Relaxed structures from a DFT study of Br on As's site in Al4Sb3As (P-43m)

They can include metastable forms and reference structures, such as a clean host or a free molecule. Learned potentials proposed many of the starting structures, and made any amorphous part.

A periodic cell (Al24As5BrSb18, charge +2), relaxed in r2SCAN+rVV10:
48
Lattice="-6.0351 -6.0351 6.0351 -6.0351 6.0351 6.0351 -6.0351 0 -12.0703" pbc="T T T"
Al -7.461 1.432 -7.452
Sb -9.005 -2.986 -6.096
As -6.027 0.005 -6.022
Sb -9.018 3.001 -5.984
Al -7.469 -1.434 -4.583
Al -10.614 1.417 -4.595
Al -4.593 1.468 -4.595
Al -10.4 -4.371 -4.381
Sb -3.051 -0.053 -3.053
Sb -15.053 0.057 -3.05
Sb -12.115 -2.984 -2.984
Sb -9.051 -0.008 -3.022
Sb -12.005 3.004 -3.002
Sb -6.032 3.017 -3.017
Al -7.496 1.461 -1.464
Al -10.601 -1.439 -1.434
Al -4.641 -1.433 -1.449
Al -13.465 1.432 -1.436
Al -10.622 4.605 -1.41
Sb -9.051 -3.026 -0.005
As -12.034 0.01 0.007
As -6.069 0.007 -0.016
Sb -9.054 3.017 -0.005
Al -13.461 -1.433 1.436
Al -7.501 -1.441 1.429
Al -4.636 1.434 1.421
Al -7.481 4.602 1.399
Al -10.607 1.463 1.457
Al -1.649 -1.643 1.633
Sb -5.99 -2.989 2.979
Sb -15.047 -0.052 3.042
Sb -9.054 -0.008 3.013
Sb -3.048 0.06 3.034
Sb -12.076 3.016 3.006
Sb -6.094 3.003 2.987
Al -7.681 -4.397 4.39
Al -10.631 -1.439 4.572
Al -4.6 -1.429 4.597
Al -7.485 1.418 4.582
Al -13.506 1.464 4.59
As -12.072 0.001 6.013
As -6.033 0.01 6.029
Sb -9.088 3 5.969
Br -6.038 6.019 6.017
Sb -9.09 -2.989 6.083
Al -10.642 1.432 7.445
Al -7.465 -1.429 7.462
Al -10.43 -1.634 10.429

A periodic cell (Al24As5BrSb18), relaxed in r2SCAN+rVV10:
48
Lattice="-6.0351 -6.0351 6.0351 -6.0351 6.0351 6.0351 -6.0351 0 -12.0703" pbc="T T T"
Al -10.462 4.387 -7.635
Al -7.45 1.415 -7.479
Sb -9.008 -2.968 -6.081
As -5.999 -0.001 -6.047
Sb -8.986 2.985 -6.007
Al -7.455 -1.426 -4.604
Al -10.605 1.446 -4.588
Al -4.585 1.464 -4.611
Al -10.473 -4.39 -4.458
Sb -12.099 -2.979 -2.992
Sb -6.047 -3.015 -3.024
Sb -15.065 0.015 -3.036
Sb -9.052 -0.02 -3.024
Sb -3.032 0.006 -3.034
Sb -12.033 2.99 -2.978
Al -4.617 -1.428 -1.468
Al -7.483 1.447 -1.473
Al -10.627 -1.431 -1.431
Al -13.494 1.43 -1.426
Al -10.598 4.602 -1.435
Sb -9.054 -3 -0.004
As -12.054 0.012 0.026
As -6.044 0.007 -0.035
Sb -9.053 3.001 -0.003
Al -7.475 -1.433 1.423
Al -4.608 1.429 1.414
Al -7.499 4.601 1.423
Al -13.481 -1.425 1.455
Al -10.621 1.449 1.47
Sb -12.062 -3.016 3.016
Sb -6.002 -2.985 2.981
Sb -15.07 0.008 3.018
Sb -9.048 -0.019 3.015
Sb -3.04 0.016 3.024
Sb -6.065 2.992 2.967
Al -7.622 -4.403 4.458
Al -10.64 -1.433 4.592
Al -4.605 -1.416 4.6
Al -7.491 1.448 4.577
Al -13.52 1.463 4.604
As -12.098 -0.008 6.032
As -6.032 0.049 6.028
Sb -9.115 2.984 5.998
Br -6.049 5.979 6.016
Sb -9.088 -2.971 6.071
Al -7.457 -1.412 7.458
Al -10.652 1.41 7.467
Al -7.647 4.382 7.632

A periodic cell (Al24As5BrSb18, atomic moments summing to 0.6 μB), relaxed in r2SCAN+rVV10 with forces of up to 0.14 eV/Å left:
48
Lattice="-6.0351 -6.0351 6.0351 -6.0351 6.0351 6.0351 -6.0351 0 -12.0703" pbc="T T T"
Al -10.616 -1.435 -7.486
Al -7.441 1.433 -7.506
As -6.01 0.013 -6.07
Sb -9.019 -2.958 -6.032
Sb -9.006 2.955 -6
Al -7.45 -1.411 -4.608
Al -10.627 1.405 -4.592
Al -4.594 1.472 -4.626
Al -10.525 -4.415 -4.459
Sb -3.056 0.025 -3.052
Sb -6.054 -3 -3.007
Sb -12.073 -2.932 -2.962
Sb -15.098 0.023 -2.999
Sb -9.05 -0.013 -3.02
Sb -12.036 2.947 -2.963
Al -4.607 -1.423 -1.473
Al -7.5 1.488 -1.494
Al -10.608 4.607 -1.457
Al -10.635 -1.393 -1.399
Al -13.521 1.431 -1.378
As -6.064 0.025 -0.075
Sb -9.056 -2.991 -0.006
Sb -9.064 3.021 -0.004
As -12.068 0.033 0.064
Al -7.484 -1.407 1.399
Al -4.601 1.413 1.358
Al -7.513 4.6 1.44
Al -13.519 -1.419 1.463
Al -10.624 1.484 1.484
Sb -6.082 2.927 2.928
Sb -12.066 -3.002 2.995
Sb -6.03 -2.94 2.962
Sb -15.067 0.029 3.039
Sb -9.068 -0.013 3.008
Sb -3.016 0.024 2.985
Al -7.617 -4.396 4.427
Al -4.431 4.298 4.393
Al -10.662 -1.422 4.591
Al -7.496 1.41 4.576
Al -13.523 1.463 4.612
Br -6.174 5.47 5.887
Sb -9.096 -2.968 6.032
As -6.044 -0.012 6.027
Sb -9.143 2.935 5.985
As -12.107 0.004 6.056
Al -7.492 -1.439 7.483
Al -10.684 1.417 7.497
Al -7.682 4.286 7.653

A periodic cell (Al24As5BrSb18, charge -2), relaxed in r2SCAN+rVV10 with forces of up to 0.12 eV/Å left:
48
Lattice="-6.0351 -6.0351 6.0351 -6.0351 6.0351 6.0351 -6.0351 0 -12.0703" pbc="T T T"
Al -7.055 -1.062 -10.337
Sb -9.107 -0.064 -8.966
Al -10.629 -1.57 -7.394
Al -7.622 1.442 -7.394
As -6.23 -0.162 -6.057
As -12.024 0.002 -6.05
Sb -9.116 3.065 -5.898
Sb -9.359 -3.338 -5.821
Al -4.719 1.288 -4.682
Al -7.644 -1.648 -4.577
Al -13.402 -1.497 -4.636
Al -10.68 1.414 -4.499
Al -11.102 -5.129 -4.322
Sb -14.953 -0.007 -3.142
Sb -3.05 -0.04 -3.126
Sb -9.08 -0.065 -2.987
Sb -12.112 -3.071 -2.893
Sb -12.114 2.942 -2.864
Al -7.477 1.469 -1.508
Al -10.645 -1.484 -1.353
Al -4.481 -1.471 -1.444
Al -13.628 1.407 -1.32
Al -10.626 4.483 -1.332
As -5.959 0.06 -0.137
Sb -9.054 -3.001 0.146
As -12.093 -0.006 0.073
Sb -8.992 2.963 0.08
Al -7.343 -1.326 1.386
Al -4.503 1.37 1.367
Al -7.389 4.624 1.428
Al -10.602 1.412 1.535
Al -13.513 -1.424 1.571
Sb -5.992 2.901 2.887
Sb -11.983 -3.036 3.019
Sb -6.018 -2.977 2.959
Sb -8.999 -0.029 3.09
Sb -12.069 2.996 3.079
Sb -15.096 -0.039 3.195
Al -8.632 -3.48 3.353
Al -7.462 1.519 4.632
Al -10.548 -1.51 4.704
Al -13.528 1.484 4.689
Sb -8.885 -3.148 6.024
As -11.973 0.083 6.059
Sb -8.781 3.261 6.173
Al -10.494 1.582 7.453
Al -10.426 -1.623 10.327
Br -12.022 0.013 10.972

A periodic cell (Al24As5BrSb18, charge -1, atomic moments summing to 0.4 μB), relaxed in r2SCAN+rVV10 with forces of up to 0.11 eV/Å left:
48
Lattice="-6.0351 -6.0351 6.0351 -6.0351 6.0351 6.0351 -6.0351 0 -12.0703" pbc="T T T"
Sb -8.944 0.1 -9.153
Al -7.3 1.442 -7.518
Sb -9.024 -2.853 -6.031
As -5.902 0.036 -6.019
Sb -8.919 2.882 -6.014
Al -11.026 -4.327 -5.031
Al -7.415 -1.359 -4.6
Al -10.618 1.413 -4.594
Al -4.46 1.462 -4.488
Sb -6.03 -2.969 -3.024
Sb -12.049 -2.872 -3.02
Sb -9.02 0.031 -2.994
Sb -12.024 2.899 -2.898
Sb -2.79 0.208 -2.787
Al -4.517 -1.378 -1.521
Al -7.462 1.524 -1.453
Al -10.564 4.681 -1.535
Al -10.617 -1.38 -1.407
Al -13.562 1.456 -1.318
As -6.019 0.009 -0.089
Sb -9.049 -2.986 -0.01
Sb -9.059 3.095 -0.021
As -12.087 0.016 0.057
Al -4.54 1.447 1.279
Al -7.478 -1.388 1.392
Al -10.64 1.52 1.424
Al -13.582 -1.378 1.485
Al -7.554 4.67 1.506
Sb -15.309 0.203 2.757
Sb -6.077 2.889 2.854
Sb -12.072 -2.965 2.993
Sb -6.05 -2.882 3.011
Sb -9.084 0.028 2.967
Al -4.337 4.154 4.318
Al -4.509 -1.334 4.503
Al -13.64 1.461 4.465
Al -10.684 -1.362 4.577
Al -7.489 1.421 4.565
Al -7.032 -4.344 5.053
Sb -9.07 -2.867 5.995
As -12.21 0.026 5.995
As -6.035 0.007 6.02
Sb -9.208 2.87 5.99
Br -6.101 4.937 5.959
Al -7.556 -1.34 7.536
Al -10.817 1.431 7.495
Al -7.745 4.145 7.721
Sb -9.154 0.099 9.118

A periodic cell (Al24As5BrSb18, charge +2), relaxed in r2SCAN+rVV10 with forces of up to 0.12 eV/Å left:
48
Lattice="-6.0351 -6.0351 6.0351 -6.0351 6.0351 6.0351 -6.0351 0 -12.0703" pbc="T T T"
Al -7.46 1.408 -7.461
Sb -9.033 -2.993 -6.106
As -6.027 -0.015 -6.035
Sb -9.009 2.976 -5.982
Al -7.488 -1.441 -4.599
Al -10.643 1.417 -4.601
Al -4.608 1.465 -4.609
Al -10.436 -4.366 -4.384
Sb -3.068 -0.048 -3.061
Sb -12.135 -2.974 -2.981
Sb -6.064 -3.022 -3.04
Sb -9.063 -0.004 -3.039
Sb -12.041 3.022 -3.032
Sb -6.048 3.018 -3.034
Al -4.651 -1.445 -1.467
Al -7.503 1.454 -1.476
Al -10.613 -1.428 -1.444
Al -13.478 1.441 -1.446
Al -10.63 4.585 -1.43
Sb -9.07 -3.024 -0.018
As -12.042 0.024 -0.007
As -6.081 -0.009 -0.033
Br -0.106 0.058 0.024
Sb -9.056 3.014 -0.016
Al -7.514 -1.45 1.422
Al -13.469 -1.42 1.419
Al -4.664 1.429 1.405
Al -7.497 4.619 1.383
Al -10.618 1.472 1.451
Al -1.632 -1.566 1.573
Sb -6.033 -3.007 2.992
Sb -15.074 -0.054 3.02
Sb -9.066 -0.007 3
Sb -3.069 0.062 3.022
Sb -6.144 2.984 2.968
Al -4.255 4.242 4.214
Al -7.694 -4.435 4.433
Al -10.651 -1.432 4.556
Al -4.611 -1.436 4.569
Al -7.513 1.409 4.595
Al -13.534 1.461 4.572
As -12.088 0.012 5.995
As -6.034 0.003 6.006
Sb -9.098 3.012 5.977
Sb -9.124 -2.982 6.07
Al -7.466 -1.436 7.429
Al -10.672 1.451 7.435
Sb -9.007 0.076 8.974

A periodic cell (Al24As5BrSb18, charge +1, atomic moments summing to 0.3 μB), relaxed in r2SCAN+rVV10:
48
Lattice="-6.0351 -6.0351 6.0351 -6.0351 6.0351 6.0351 -6.0351 0 -12.0703" pbc="T T T"
Al -8.359 -2.296 -9.735
Sb -9.077 0.102 -9.012
Al -10.636 -1.342 -7.446
Al -7.441 1.453 -7.449
Br -11.927 -5.882 -6.14
Sb -8.977 -2.944 -6.113
As -12.099 0.029 -5.984
As -6.014 0.026 -5.999
Sb -9.021 3.021 -5.993
Al -13.514 -1.418 -4.557
Al -7.457 -1.425 -4.565
Al -10.629 1.45 -4.58
Al -4.568 1.473 -4.572
Al -10.433 -4.386 -4.497
Sb -12.072 -2.992 -2.996
Sb -6.019 -3.008 -3.009
Sb -9.05 0.009 -3.016
Sb -3.013 -0.011 -3.01
Sb -15.04 0.108 -3.041
Sb -11.995 3.021 -2.975
Sb -6.021 3.008 -2.992
Al -16.459 -1.545 -1.614
Al -10.583 -1.445 -1.422
Al -4.623 -1.403 -1.426
Al -13.393 1.429 -1.397
Al -7.501 1.468 -1.445
Al -10.627 4.638 -1.413
Sb -9.022 -3.025 0.01
As -6.064 0.032 0.003
Sb -9.079 3.024 0.002
As -12.026 -0.044 0.062
Al -7.483 -1.426 1.448
Al -4.615 1.456 1.438
Al -7.504 4.578 1.434
Al -13.48 -1.452 1.484
Al -10.604 1.443 1.476
Sb -5.938 -2.95 2.971
Sb -15.073 -0.002 3.02
Sb -9.027 0.01 3.042
Sb -6.061 3.032 3.025
Al -7.591 -4.364 4.407
Al -10.618 -1.438 4.583
Al -13.5 1.45 4.588
Al -7.47 1.453 4.625
As -12.109 -0.048 6.02
Sb -9.091 3.017 5.98
Sb -9.059 -2.984 6.081
Al -10.655 1.423 7.39

A periodic cell (Al24As5BrSb18, charge +1, atomic moments summing to 0.3 μB), relaxed in r2SCAN+rVV10 with forces of up to 0.18 eV/Å left:
48
Lattice="-6.0351 -6.0351 6.0351 -6.0351 6.0351 6.0351 -6.0351 0 -12.0703" pbc="T T T"
Al -7.431 1.421 -7.494
Sb -8.969 -2.96 -6.123
As -5.983 0.011 -6.059
Sb -8.984 2.994 -6.031
Al -7.43 -1.424 -4.622
Al -10.59 1.432 -4.622
Al -4.559 1.473 -4.625
Al -10.338 -4.302 -4.377
Sb -15.033 0.037 -3.065
Sb -9.03 -0.015 -3.056
Sb -3.021 -0.02 -3.066
Sb -12.095 -2.963 -3.004
Sb -12.003 3.005 -3.029
Al -10.589 -1.429 -1.453
Al -4.609 -1.436 -1.49
Al -13.45 1.434 -1.457
Al -7.47 1.443 -1.491
Al -10.593 4.602 -1.451
Sb -9.024 -3.021 -0.04
As -12.018 0.015 -0.005
As -6.034 -0.007 -0.047
Sb -9.035 3.006 -0.035
Al -7.468 -1.452 1.405
Al -13.45 -1.434 1.412
Al -4.596 1.425 1.383
Al -10.593 1.459 1.441
Al -7.479 4.596 1.389
Sb -6.066 2.98 2.937
Sb -12.049 -3.023 2.991
Sb -5.984 -3.007 2.966
Sb -15.025 -0.033 3.011
Sb -9.03 -0.017 2.984
Sb -3.025 0.033 3.006
Sb -12.064 3.013 2.984
Al -7.581 -4.468 4.441
Al -4.391 4.379 4.364
Al -10.606 -1.448 4.554
Al -4.589 -1.428 4.569
Al -13.477 1.445 4.578
Al -7.469 1.426 4.554
Br -6.12 5.968 5.931
Sb -9.053 -3.003 6.032
As -12.055 -0.024 6.007
As -6.015 0.024 6.003
Sb -9.095 2.974 5.955
Al -7.451 -1.425 7.426
Al -10.63 1.411 7.437
Al -7.671 4.378 7.614

A periodic cell (Al24As5BrSb18, atomic moments summing to 0.6 μB), relaxed in r2SCAN+rVV10 with forces of up to 0.14 eV/Å left:
48
Lattice="-6.0351 -6.0351 6.0351 -6.0351 6.0351 6.0351 -6.0351 0 -12.0703" pbc="T T T"
Al -10.61 -1.417 -7.465
Al -7.47 1.496 -7.47
Sb -9.028 -2.991 -6.042
As -6.051 0.034 -6.047
Sb -9.084 3.035 -6.01
Al -13.502 -1.461 -4.577
Al -7.476 -1.433 -4.604
Al -10.654 1.428 -4.599
Al -4.606 1.475 -4.633
Al -10.547 -4.463 -4.466
Sb -15.044 0.049 -3.05
Sb -3.075 -0.041 -3.103
Sb -6.06 -3.019 -3.019
Sb -9.072 -0.009 -3.039
Sb -12.019 2.97 -2.959
Sb -6.045 3.005 -3.024
Sb -12.049 -2.944 -2.947
Al -4.631 -1.438 -1.473
Al -7.518 1.452 -1.482
Al -10.617 -1.4 -1.385
Al -13.473 1.424 -1.376
Al -10.637 4.633 -1.442
Sb -9.033 -3.025 -0.018
As -6.071 -0.005 -0.046
Sb -9.096 3.006 -0.028
As -12.062 -0.012 0.088
Al -7.492 -1.445 1.428
Al -4.607 1.403 1.368
Al -7.505 4.553 1.394
Al -13.535 -1.436 1.483
Al -10.63 1.459 1.478
Al -2.281 -2.261 2.261
Sb -6.09 2.932 2.93
Sb -5.965 -2.976 2.958
Sb -9.051 -0.009 3.016
Sb -3.053 0.093 3.046
Sb -15.07 0.024 3.057
Al -7.601 -4.487 4.337
Al -4.471 4.415 4.323
Al -10.618 -1.472 4.572
Al -13.483 1.416 4.612
Al -7.476 1.407 4.598
Br -6.169 5.864 5.596
Sb -9.094 2.988 5.943
Sb -9.025 -3.045 6.024
As -12.064 -0.063 6.044
As -6.061 -0.017 6.051
Al -10.622 1.421 7.425

A periodic cell (Al24As5BrSb18, atomic moments summing to 0.6 μB), relaxed in r2SCAN+rVV10:
48
Lattice="-6.0351 -6.0351 6.0351 -6.0351 6.0351 6.0351 -6.0351 0 -12.0703" pbc="T T T"
Al -8.385 -2.338 -9.697
Al -7.443 1.443 -7.511
Al -10.654 -1.334 -7.441
Sb -8.997 -2.96 -6.115
As -6.047 0.011 -6.062
As -12.104 0.057 -5.997
Sb -8.971 3.006 -6.011
Al -13.493 -1.414 -4.573
Al -7.462 -1.435 -4.598
Al -4.585 1.402 -4.602
Al -10.607 1.456 -4.602
Al -10.431 -4.495 -4.549
Sb -12.034 -3.018 -3.044
Sb -6.017 -2.996 -3.016
Sb -9.041 0.006 -3.033
Sb -3.039 -0.044 -3.024
Sb -15.032 0.086 -3.039
Sb -11.977 3.029 -3.003
Al -16.463 -1.487 -1.515
Al -7.496 1.504 -1.486
Al -10.585 -1.449 -1.437
Al -4.64 -1.38 -1.415
Al -13.395 1.451 -1.428
Al -10.615 4.626 -1.426
Sb -9.04 -3.005 0.036
Br -17.819 0.016 0.002
As -12.028 -0.027 0.039
As -6.082 0.078 -0.02
Sb -9.06 3.029 0.004
Al -4.628 1.479 1.423
Al -7.49 4.596 1.443
Al -13.446 -1.458 1.482
Al -7.431 -1.42 1.456
Al -10.593 1.443 1.472
Sb -12 -3.015 3.035
Sb -5.932 -2.966 3.002
Sb -15.034 -0.013 3.037
Sb -9.023 0.014 3.049
Sb -3.067 0.089 3.035
Sb -6.024 3.073 3.047
Al -8.371 -3.647 3.67
Al -13.523 1.499 4.593
Al -7.478 1.494 4.612
Al -10.631 -1.397 4.652
As -12.15 0.012 6.027
Sb -9.115 3.023 5.994
Sb -9.068 -2.962 6.101
Al -10.669 1.422 7.412

A periodic cell (Al24As5BrSb18, charge -1, atomic moments summing to 0.3 μB), relaxed in r2SCAN+rVV10:
48
Lattice="-6.0351 -6.0351 6.0351 -6.0351 6.0351 6.0351 -6.0351 0 -12.0703" pbc="T T T"
Al -7.477 1.351 -7.577
Sb -8.926 -2.821 -6.128
As -5.959 0.026 -6.059
Sb -9.051 2.873 -6.096
Al -7.384 -1.371 -4.584
Al -10.604 1.378 -4.57
Al -4.544 1.439 -4.56
Al -10.406 -4.06 -4.383
Sb -6.072 3.029 -3.059
Sb -6.023 -3.008 -3.01
Sb -9.036 -0.043 -2.986
Sb -12.115 2.895 -3.02
Sb -12.168 -2.839 -2.908
Sb -2.957 -0.009 -2.947
Al -13.628 1.374 -1.473
Al -7.487 1.468 -1.474
Al -10.672 4.54 -1.502
Al -4.551 -1.503 -1.389
Al -10.65 -1.378 -1.357
As -6 0.045 -0.072
Sb -9.063 -3.016 -0.014
As -12.123 0.044 0.037
Sb -9.063 3.036 -0.019
Al -7.472 -1.377 1.324
Al -13.575 -1.498 1.357
Al -4.496 1.374 1.44
Al -10.639 1.47 1.438
Al -7.455 4.541 1.467
Sb -2.74 -0.17 2.721
Sb -5.956 -2.845 2.87
Sb -15.175 -0.007 2.911
Sb -9.091 -0.042 2.95
Sb -6.01 2.899 2.984
Al -7.73 -4.057 4.337
Al -4.486 -1.271 4.458
Al -13.588 1.44 4.525
Al -7.519 1.379 4.532
Al -10.743 -1.371 4.55
Al -5.037 4.358 5.019
Br -6.046 -4.889 6.023
As -12.171 0.025 6.022
As -6.044 -0.01 6.014
Sb -9.197 -2.819 6.093
Sb -9.075 2.867 6.061
Al -7.059 4.353 7.021
Al -10.65 1.345 7.541
Al -7.602 -1.262 7.576
Sb -9.351 -0.167 9.316

A periodic cell (Al24As5BrSb18, charge -1, atomic moments summing to 0.3 μB), relaxed in r2SCAN+rVV10 with forces of up to 0.21 eV/Å left:
48
Lattice="-6.0351 -6.0351 6.0351 -6.0351 6.0351 6.0351 -6.0351 0 -12.0703" pbc="T T T"
Al -7.502 1.317 -7.565
Sb -8.93 -2.856 -6.128
Sb -9.081 2.848 -6.091
As -5.972 0 -6.049
Al -7.395 -1.403 -4.581
Al -10.621 1.342 -4.563
Al -4.555 1.408 -4.546
Al -10.401 -4.094 -4.372
Sb -9.054 -0.086 -2.983
Sb -12.132 2.85 -3.001
Sb -6.09 2.991 -3.047
Sb -12.192 -2.893 -2.919
Sb -2.975 -0.052 -2.938
Al -13.648 1.318 -1.469
Al -7.511 1.43 -1.468
Al -10.693 4.512 -1.495
Al -4.574 -1.54 -1.38
Al -10.671 -1.431 -1.363
As -6.022 0.01 -0.065
Sb -9.077 -3.058 -0.013
As -12.14 -0.007 0.04
Sb -9.089 2.998 -0.014
Al -7.493 -1.416 1.327
Al -13.592 -1.54 1.366
Al -10.662 1.427 1.442
Al -4.523 1.34 1.452
Al -7.48 4.495 1.474
Sb -2.762 -0.199 2.727
Sb -5.975 -2.879 2.873
Sb -15.179 -0.044 2.924
Sb -9.114 -0.086 2.953
Sb -6.036 2.865 3
Sb -12.077 2.991 3.03
Al -7.729 -4.113 4.351
Al -4.505 -1.307 4.465
Al -7.546 1.336 4.538
Al -13.591 1.394 4.54
Al -10.743 -1.427 4.564
Al -5.108 4.333 5.067
Br -5.968 -4.963 5.942
As -12.181 -0.032 6.034
As -6.063 -0.045 6.021
Sb -9.192 -2.879 6.109
Sb -9.113 2.814 6.069
Al -7.114 4.287 7.054
Al -7.62 -1.297 7.584
Al -10.673 1.294 7.558
Sb -9.371 -0.224 9.323

A periodic cell (Al24As5BrSb18, charge -2), relaxed in r2SCAN+rVV10 with forces of up to 0.17 eV/Å left:
48
Lattice="-6.0351 -6.0351 6.0351 -6.0351 6.0351 6.0351 -6.0351 0 -12.0703" pbc="T T T"
Al -7.039 -1.156 -10.38
Al -7.46 1.433 -7.583
Al -10.589 -1.49 -7.41
As -6.138 -0.127 -6.156
As -12.045 0.006 -6.032
Sb -8.897 2.916 -5.987
Sb -9.245 -3.277 -5.926
Al -10.872 -5.608 -4.879
Al -4.774 1.415 -4.776
Al -7.575 -1.584 -4.648
Al -13.421 -1.484 -4.556
Al -10.573 1.419 -4.577
Sb -3.223 0.009 -3.251
Sb -11.94 -3.261 -3.228
Sb -5.998 -2.994 -2.997
Sb -9.028 -0.057 -3.018
Sb -15.016 -0.02 -3.024
Sb -11.986 2.908 -2.903
Al -10.704 -1.531 -1.564
Al -7.471 1.467 -1.486
Al -4.499 -1.425 -1.388
Al -13.528 1.441 -1.388
Al -10.518 4.507 -1.4
Al -16.38 -1.166 -1.017
Sb -9.112 -2.982 -0.019
As -12.057 -0.05 0.001
As -6.01 0.089 -0.03
Sb -8.94 3 0.097
Al -7.499 -1.329 1.363
Al -13.468 -1.478 1.507
Al -10.609 1.426 1.454
Al -4.611 1.513 1.533
Al -7.367 4.629 1.543
Sb -6.015 -2.858 2.88
Sb -11.997 -3.015 3.033
Sb -3.051 -0.036 3.029
Sb -15.046 -0.039 3.059
Sb -9.005 0.073 3.068
Sb -5.849 3.216 3.234
Al -8.078 -4.033 3.999
Al -10.672 -1.315 4.618
Al -13.542 1.504 4.587
Al -7.417 1.568 4.637
Br -6.836 -5.621 5.233
Sb -9.172 -2.862 6.08
As -12.074 0.127 6.071
Sb -8.833 3.211 6.191
Al -10.503 1.525 7.482

A periodic cell (Al24As5BrSb18, atomic moments summing to 0.6 μB), relaxed in r2SCAN+rVV10 with forces of up to 0.19 eV/Å left:
48
Lattice="-6.0351 -6.0351 6.0351 -6.0351 6.0351 6.0351 -6.0351 0 -12.0703" pbc="T T T"
Al -8.371 -2.306 -9.724
Sb -9.067 0.108 -9.024
Al -10.624 -1.343 -7.458
Al -7.426 1.444 -7.444
Br -11.947 -5.82 -6.139
Sb -8.984 -2.953 -6.098
As -12.086 0.032 -5.996
As -6.007 0.005 -6
Sb -9.007 3.012 -6.019
Al -13.509 -1.411 -4.564
Al -7.459 -1.432 -4.57
Al -10.62 1.462 -4.595
Al -4.57 1.464 -4.58
Al -10.471 -4.372 -4.472
Sb -12.079 -2.964 -2.972
Sb -9.055 0.01 -3.022
Sb -3.009 0.002 -3.013
Sb -15.042 0.075 -3.029
Sb -11.997 3.015 -2.974
Sb -6.019 3.014 -2.997
Al -16.502 -1.554 -1.587
Al -7.494 1.458 -1.454
Al -10.596 -1.425 -1.411
Al -4.615 -1.415 -1.442
Al -13.405 1.421 -1.396
Al -10.613 4.626 -1.414
Sb -9.032 -3.02 0.005
As -6.062 0.004 -0.019
Sb -9.059 3.022 0.002
As -12.024 -0.027 0.079
Al -7.483 -1.433 1.446
Al -4.62 1.438 1.41
Al -7.489 4.579 1.446
Al -13.491 -1.451 1.477
Al -10.595 1.449 1.482
Sb -5.95 -2.954 2.974
Sb -15.078 0.007 3.017
Sb -9.02 0.011 3.048
Sb -12.058 3.023 3.021
Sb -6.031 3.01 2.997
Al -7.591 -4.37 4.445
Al -10.629 -1.422 4.591
Al -13.504 1.449 4.586
Al -7.448 1.465 4.615
As -12.114 -0.031 6.029
Sb -9.084 3.011 5.981
Sb -9.074 -2.966 6.079
Al -10.642 1.417 7.41

A periodic cell (Al24As5BrSb18, atomic moments summing to 0.6 μB), relaxed in r2SCAN+rVV10 with forces of up to 0.24 eV/Å left:
48
Lattice="-6.0351 -6.0351 6.0351 -6.0351 6.0351 6.0351 -6.0351 0 -12.0703" pbc="T T T"
Al -10.473 4.339 -7.628
Al -10.619 -1.438 -7.455
Al -7.453 1.419 -7.504
As -6.04 -0.022 -6.077
Sb -9.034 -3.007 -6.032
Sb -8.986 2.954 -5.986
Br -12.041 5.725 -5.984
Al -7.453 -1.459 -4.602
Al -13.471 -1.428 -4.579
Al -10.603 1.399 -4.574
Al -4.592 1.376 -4.607
Al -10.524 -4.469 -4.452
Sb -12.057 -2.975 -2.962
Sb -9.042 -0.051 -3.014
Sb -3.041 -0.09 -3.037
Sb -15.081 -0.005 -3.007
Sb -12.041 2.944 -2.977
Al -7.495 1.469 -1.5
Al -4.628 -1.455 -1.443
Al -10.61 -1.438 -1.384
Al -13.517 1.418 -1.399
Al -10.617 4.567 -1.437
As -6.053 0.029 -0.068
Sb -9.051 -3.029 0.044
As -12.056 0.018 0.044
Sb -9.049 2.995 0.003
Al -7.423 -1.432 1.42
Al -4.603 1.396 1.395
Al -7.472 4.581 1.42
Al -13.474 -1.445 1.471
Al -10.606 1.446 1.49
Sb -12.022 -3.029 3.015
Sb -5.974 -2.986 3.002
Sb -9.046 -0.05 3.026
Sb -15.069 -0.025 3.043
Sb -3.021 -0.003 3.009
Sb -6.062 2.949 2.962
Sb -12.083 3.001 3.029
Al -8.383 -3.71 3.708
Al -7.498 1.421 4.573
Al -13.546 1.465 4.602
Al -10.636 -1.442 4.653
As -12.113 0.015 6.039
As -6.032 0.015 6.028
Sb -9.111 2.954 6.01
Sb -9.065 -2.985 6.121
Al -10.665 1.394 7.492
Al -7.614 4.37 7.608

A periodic cell (Al24As5BrSb18, charge +1, atomic moments summing to 0.3 μB), relaxed in r2SCAN+rVV10 with forces of up to 0.12 eV/Å left:
48
Lattice="-6.0351 -6.0351 6.0351 -6.0351 6.0351 6.0351 -6.0351 0 -12.0703" pbc="T T T"
Al -7.455 1.432 -7.474
Sb -9.023 -2.981 -6.089
As -6.022 -0.001 -6.044
Sb -9 3.001 -6.004
Al -7.473 -1.43 -4.599
Al -10.616 1.443 -4.605
Al -4.597 1.47 -4.615
Al -10.477 -4.416 -4.455
Sb -3.043 -0.013 -3.057
Sb -12.105 -2.98 -3.002
Sb -6.043 -3.011 -3.037
Sb -9.056 0 -3.035
Sb -12.022 3.002 -2.992
Al -4.628 -1.422 -1.471
Al -7.492 1.464 -1.478
Al -10.614 -1.429 -1.446
Al -13.482 1.441 -1.432
Al -10.609 4.606 -1.427
Sb -9.058 -3.005 -0.01
As -12.048 0.011 0.005
As -6.059 0.012 -0.037
Sb -9.052 3.015 -0.008
Al -13.473 -1.423 1.442
Al -7.49 -1.427 1.417
Al -4.625 1.436 1.404
Al -7.487 4.611 1.401
Al -10.616 1.459 1.452
Sb -12.064 -3.011 3.011
Sb -5.994 -2.976 2.968
Sb -15.064 -0.014 3.023
Sb -9.047 0.001 3.007
Sb -3.054 0.049 3.03
Sb -6.077 3.005 2.964
Al -7.661 -4.381 4.405
Al -10.635 -1.424 4.571
Al -4.605 -1.418 4.593
Al -7.484 1.447 4.574
Al -13.519 1.478 4.584
As -12.088 0.009 6.008
As -6.033 0.036 6.02
Sb -9.098 3.005 5.976
Br -6.036 6.018 6.028
Sb -9.093 -2.969 6.07
Al -10.646 1.433 7.441
Al -7.458 -1.416 7.45
Al -7.673 4.395 7.661
Sb -9.014 0.052 9.008
Al -10.421 -1.64 10.42
